Computed values

crystal  symmetry  system  method  result
monoclinic Ni$_3$Cu$_3$InBi  Pm, no. 6  +0.5% biaxial strain in the (001) plane  DFT (PBEsol)  N(E) within ~0.2 eV of E$_F$ 0.529 states/eV per atom; strain energy 0.384 meV per atom; mean biaxial stress (tension positive) 0.965 GPa
Ge4SiC3  P3m1  at 1.5 GPa  r2SCAN meta-GGA  N(E) within ~0.2 eV of E$_F$ 0.316 states/eV per atom
cubic PbGe  F$\bar{4}$3m, no. 216  on the lattice of SnGe  rev-vdW-DF2  N(E) within ~0.2 eV of E$_F$ 0.133 states/eV per atom
ε-TiH$_2$  I4/mmm, no. 139  -1% biaxial strain in the (110) plane  DFT (PBEsol)  N(E) within ~0.2 eV of E$_F$ 0.337 states/eV per atom; average electron speed at the Fermi level 2.615 10⁵ m/s; strain energy 0.414 meV per atom; mean biaxial stress (tension positive) -1.107 GPa